Calculated properties

| Crystal | Symmetry | System | Functional | Remark | Result |
|---|---|---|---|---|---|
| Ca2N2S | No. 15 | +0.8% uniaxial strain along [010] | SevenNet-l3i5 (machine-learned potential) | - | lowest optical phonon frequency at Γ (imaginary shown as negative) 112.3 cm-1 |
| Ta2SrBa3O9 | No. 164 | - | PBEsol | - | lowest optical phonon frequency at Γ (imaginary shown as negative) -110.5 cm-1; one-third of the trace of the high-frequency dielectric tensor 4.445; static refractive index n(0) averaged over directions 2.108; birefringence (ne − no) -0.076 |
| Al3Rh2Mn | No. 123 | +1% biaxial strain in the (110) plane | MACE-MPA-0 (machine-learned potential) | - | lowest optical phonon frequency at Γ (imaginary shown as negative) 93.16 cm-1 |
| RhMn2B2 | No. 65 | - | PET-OMat-S (machine-learned potential) | - | lowest optical phonon frequency at Γ (imaginary shown as negative) 156.9 cm-1 |
| PtSSe | No. 166 | +5.4% shear strain between [1-100] and [0001] | r²SCAN+D3(BJ) | - | lowest optical phonon frequency at Γ (imaginary shown as negative) 28.36 cm-1 |
| AlAgPdHf | No. 216 | at 10 GPa | r2SCAN | - | lowest optical phonon frequency at Γ (imaginary shown as negative) 118.2 cm-1 |
| FeInB2O6 | No. 148 | +2% uniaxial strain along [11-20], other dimensions held | PBEsol | not the ground state | lowest optical phonon frequency at Γ (imaginary shown as negative) 165.9 cm-1 |
| GaBAs2 | No. 160 | at 5 GPa | MACE-MPA-0 (machine-learned potential) | - | lowest optical phonon frequency at Γ (imaginary shown as negative) 83.85 cm-1 |